Simulation summary

According to scalar-relativistic CCSD(T), a single gas-phase pair of neutral P and Hg atoms (head-on impact, CM-frame energies, lowest electronic state obtained) (remark: not checked against measurements) has a minimum interatomic separation R_min in a collision at 1 eV of 2.172 Å, a minimum interatomic separation R_min in a collision at 3 eV of 1.882 Å, a minimum interatomic separation R_min in a collision at 10 eV of 1.610 Å, a minimum interatomic separation R_min in a collision at 30 eV of 1.352 Å, a minimum interatomic separation R_min in a collision at 100 eV of 1.072 Å and a minimum interatomic separation R_min in a collision at 300 eV of 0.837 Å.

At the DFT-PBEsol level, the Pt–vacancy pair moving on the Ti sublattice in TiN (path: the lowest for long-range travel) (remark: a rival form or path lies close; not checked against measurements) shows an activation energy for migration under hydrostatic strain, volume change -1.5% of 4.001 eV, an activation energy for migration under hydrostatic strain, volume change +1.5% of 3.664 eV, a lowest migration barrier over all orientations under -2% biaxial strain in the (001) plane of 4.024 eV, a lowest migration barrier over all orientations under +2% biaxial strain in the (001) plane of 3.269 eV, an E_m under [100] uniaxial stress at -1% strain (most favourable orientation) of 3.837 eV and an E_m under [100] uniaxial stress at +1% strain (most favourable orientation) of 3.714 eV.

According to r²SCAN-D4//PBE0-D3(BJ), the gas-phase reaction SeMe(NEt2) → SeMe + NEt2 (remark: not checked against measurements) has a bond dissociation enthalpy (BDE) at 298 K of 175.3 kJ/mol.

At the DFT-r2SCAN level, Pd on Zr's site in ZrO2 (Pca21) (remark: the spin is unsure) shows an unpaired electron number in the q = +1 state of 1, an unpaired electron number in the q = 0 state of 0.0, an unpaired electron number in the q = -1 state of 1, an unpaired electron number in the q = -3 state of 1, an unpaired electron number in the q = -4 state of 0.0 and a Pd site-projected magnetic moment inside the PAW augmentation sphere, defect charge +1 of 0.12 μ_B.